Calculations on an O atom (in H3O3Si; bonded to O and Si) of the adsorbed product of the step O-SiH3* + O3 → O-SiH2(OOOH)* (earlier: SiH3(NiPr2) binds at O-H and loses NiPr2 as HNiPr2) on SiO2(101) (α-cristobalite, single SiOH: 4.9 nm⁻²) (coverage 0.61 per nm²) with r2SCAN+rVV10 (remark: the product may have lower forms) yield a bond length O-O of 1.47 Å, a bond length O-Si of 1.67 Å and a height above the adsorbate-free surface's top heavy atom of 2.0 Å.